We ran PET-OMAD-S (machine-learned potential) on KTlPb2Br6 [R3, No. 146] and found that its volume is 37.2 Å³/atom.
When Y3Ga3Zn2N2 [R-3m] is calculated with PET-OMat-S (machine-learned potential), the energy of formation is -0.41 eV/atom.
We ran evGW0@r²SCAN on Fe3AlInSi3 [P-1, No. 2] (-1% biaxial strain in the (001) plane) (remark: doubtful) and found that its calculated smallest direct gap is 0.871 eV.
When CoCu3Sn4 [P-3m1] is calculated with BLYP (remark: doubtful: it includes the strain energy of another functional's geometry), the energy of formation is 0.13 eV/atom.
We ran TM on Sb2O5 [Pbam] and found that its energy of formation is -1.40 eV/atom. Experimentally, Sb2O5 (C2/c) has a formation enthalpy of -1.439 eV/atom (298 K).
When Y2Ga2Ti2N [I4/mmm] is calculated with PET-MAD-S 1.6 (machine-learned potential) (remark: without LO-TO splitting), the top optical phonon is 649 cm-1.
We ran GW (G₀W₀@PBEsol) on CsKO8BrCl [R3m, No. 160] and found that its calculated smallest direct gap is 7.771 eV and its median energy of the optical transitions is 16.27 eV.
We ran PBEsol on Hf2NbGe2 [P4/mbm] and found that its energy of formation is -0.75 eV/atom.
We ran MACE-MPA-0 (machine-learned potential) on CoSn2Si2 [C2/m, No. 12] (remark: without LO-TO splitting) and found that its top optical phonon is 334 cm-1.
When NaP3O8 [C2/m, No. 12] (-2% uniaxial strain along [001]) is calculated with DSH, the calculated smallest direct gap is 9.598 eV.
When KAgGaBO4 [I-4] is calculated with SevenNet-l3i5 (machine-learned potential), the lowest optical phonon at the zone centre (negative if imaginary) is 67.61 cm⁻¹.
We ran HSE03 on Sc2Al3SiGe [P-1] (+4.5% biaxial strain in the (001) plane) and found that its density of states within about 0.4 eV of the Fermi level is 0.286 states/eV per atom.